Calculated properties

orthorhombic Fe2 Ni3 Pd3 [Pmmm] by vdW-DF → density of states within about 0.2 eV of the Fermi level 0.777 states/eV per atom, spin polarisation near the Fermi level -62.97 %, largest spin moment on one atom 3.117 μB
tetragonal In2 Sn1 Zr5 [I4/mmm], at the lattice parameters of Ti5In2Sn by PBEsol → density of states within about 0.2 eV of the Fermi level 0.751 states/eV per atom